DFT results

- anatase TiO2 with 2 B for Ti and 1 O vacancy in 8 formula units, lowest arrangement found, stress-free, space group P1: r²SCAN+rVV10 (remark: not checked against measurements; the anatase cell is probably only metastable) B effective coordination number 2.9, maximum B displacement from the ideal position 1.20 Å, maximum O displacement from the ideal position 0.49 Å
- polar o-HfO₂ with 12.5% of the cations replaced by B and 3.12% of the O sites left vacant as compensation, zero pressure, one Hf₂₈B₄O₆₂ SQS: r²SCAN+rVV10 effective coordination number of boron 3.0, mean bond distance of B to its bonded neighbours 1.385 Å, effective coordination number of hafnium 6.5, mean bond distance of Hf to its bonded neighbours 2.122 Å, effective coordination number of oxygen 2.8, mean bond distance of O to its bonded neighbours 1.973 Å
- boron-doped wurtzite AlN (25% of cation sites) with dopants filling consecutive basal planes in turn, Al₃₆B₁₂N₄₈ supercell, zero stress: r²SCAN+rVV10 effective coordination number of boron 3.0, mean bond distance of B to its bonded neighbours 1.479 Å, effective coordination number of aluminum 4.0, mean bond distance of Al to its bonded neighbours 1.887 Å, effective coordination number of nitrogen 3.1, mean bond distance of N to its bonded neighbours 1.724 Å